Simulation summary

According to HSE06 on r²SCAN geometries, an O atom (bonded to 1 In, 1 Ga and 1 Zn; 3.27 Å from the defect) at an O vacancy (charge 0; the missing O was bonded to 2 In and 1 Ga; nearest metals Zn at 1.5 Å, Ga at 1.8 Å, In at 2.2 Å, In at 2.4 Å and In at 3.7 Å) in amorphous phase of In-Ga-Zn-O with 1:2:1 cation stoichiometry (remark: such values missed their lab check; a learned potential made the glass) has a quadrupole coupling C_Q of ¹⁷O of 5.46 MHz.